Calculated properties

We ran GGA-PBEsol on one Cu adatom at the triangular-microfaceted B step of the Os(0001) surface (remark: the same calculation in r2SCAN+rVV10 missed its lab check on metal adatoms) and found that its adsorption energy at the base of the step, with respect to an isolated atom (negative means binding) is -4.268 eV.
We ran r2SCAN+rVV10 on an isolated Ru adatom at the A step of stepped Mg(0001) (square microfacet) (remark: this method missed its lab check on metal adatoms; the adatom is metastable, as it's lower once it enters or rearranges the surface) and found that its adsorption energy at the base of the step, with respect to an isolated atom (negative means binding) is -4.512 eV.
We ran RPBE on a single Mn adatom at an A step (with a square microfacet) of Rh(111) (remark: the same calculation in r2SCAN+rVV10 missed its lab check on metal adatoms) and found that its adsorption energy at the base of the step, with respect to an isolated atom (negative means binding) is -3.879 eV.
We ran RPBE on an isolated W adatom at the A step of stepped Zr(0001) (square microfacet) (remark: the same calculation in r2SCAN+rVV10 missed its lab check on metal adatoms; the adatom is metastable, as it's lower once it enters or rearranges the surface; the slab's magnetism may be an artefact) and found that its adsorption energy at the base of the step, with respect to an isolated atom (negative means binding) is -6.394 eV.